formula & symmetry & theory & remark & formation energy referenced to the Pmn21 phases of Ag2HgSnSe4 and Ag2HgSnS4 [meV atom⁻¹] \\
\hline
Sn2Hg2Ag4Se7S & Pm & hybrid DFT (HSE06) & doubtful: it includes the strain energy of another functional's geometry & 0.402 \\